formula  symmetry  case  functional  remark  result
InAlN2 (11-20) surface  P3m1, No. 156  film thickness 4.9 Å  PET-OMAD-S (machine-learned potential)  -  surface energy 1.62 J/m2
SnPtS4  P2/m, No. 10  isolated sheet, 3-layer  GGA-PBEsol  -  ionization potential 6.01 eV
K2S3  Cmc21, No. 36  -  GLLB-SC  -  calculated band gap 2.74 eV
Ga4Al3Sb7  Cm, No. 8  -  B3LYP  -  calculated widest gap near the Fermi level 1.693 eV; calculated gap between filled and empty levels 1.693 eV
β-tin Si  -  Sb_Si, 1 out of 48  r²SCAN  -  density of states within about 0.4 eV of the Fermi level 0.355 states/eV per atom
NbNi2Al  Fm-3m  (110) surface, 6.3 Å film  r²SCAN  -  density of states within about 0.2 eV of the Fermi level 0.877 states/eV per atom
sudburyite (PdSb)  P63/mmc  (10-10) surface, 14.3 Å film  GGA-PBE  -  surface energy 0.64 J/m2
1T-PtSe2  P-3m1, No. 164  neutral H_i, 27-atom simulation cell, +1.5% equibiaxial strain parallel to (0001)  PBE+D3(BJ)  -  largest shift of a host atom 0.465 Å
In2GaAlN4  P3m1, No. 156  Sn_Al, 1 out of 4  GGA-PBEsol  -  calculated widest gap near the Fermi level 0.277 eV; calculated gap between filled and empty levels 0.000 eV
GaAlAsSb (11-20) surface  P3m1, No. 156  film thickness 8.3 Å  GGA-PBEsol  -  ionization potential 5.05 eV
ZnTe  -  film, in (10-10) orientation,, ≈7 Å thick, Te → S substitution at the outermost Te sites  HSE06@PBE  -  calculated band gap 2.75 eV
Sc2GaAlO6  R3, No. 146  neutral V_Sc (site 1 of 2), 40 atoms per supercell  GGA-PBEsol  -  mean outward shift of the defect site's first shell of neighbours 0.176 Å; largest shift of a host atom 0.211 Å
rhombohedral MoS2  -  isolated sheet, 2-layer  r²SCAN  -  calculated smallest direct gap 1.816 eV
Sb4Se3Te3 (010) surface  C2/m, No. 12  film thickness 6.2 Å  revPBE  doubtful: it includes the strain energy of another functional's geometry  surface energy 0.30 J/m2
Pt2GeSi (010) surface  Pmc21, No. 26  film thickness 12.0 Å  PET-OMat-S (machine-learned potential)  -  surface energy 1.48 J/m2
WPtNi  Imm2  (010) surface, 7.5 Å film  GGA-PBE  -  surface energy 3.02 J/m2